Calculated properties

Within Stillinger-Weber (force field), Cd₅Se₄Te₂Zn (Cm) is found to have an incompressibility of 52 GPa.
Within PBEsol, In₄Pd₃Pt (Pm) is found to have an incompressibility of 127 GPa.
Sc₂Ta₃Zn (P4/mmm) was studied in HSE06, where its incompressibility equals 124 GPa.
Within PET-MAD-S 1.6 (machine-learned potential), ordered Sr₀.₂₅Ca₀.₇₅S (Cmmm) is found to have an incompressibility of 57 GPa.
Ba8Ge2AsP (I4/mmm) was studied in HSE06, where its incompressibility equals 26 GPa.
Within PET-MAD-S 1.6 (machine-learned potential), K₂LiNaS₂ (P4̄m2) is found to have an incompressibility of 28 GPa.
Within PBEsol, CsK2As (Fm-3m) is found to have an incompressibility of 16 GPa.
HfS₃Se₅Ti₃ (P3m1) was studied in rVV10, where its incompressibility equals 38 GPa.
In₂Li₂SSe₄Zn (Cm) was studied in PET-OMat-S (machine-learned potential), where its incompressibility equals 36 GPa.
MgCuIn (F-43m) was studied in PET-OMAD-S (machine-learned potential), where its incompressibility equals 59 GPa.
Within PBEsol, As₂In₅PSb₂ (Imm2) is found to have an incompressibility of 51 GPa.
calcium hexafluorosilicate (CaSiF₆) (Fm3̄m) was studied in HSE06, where its incompressibility equals 66 GPa.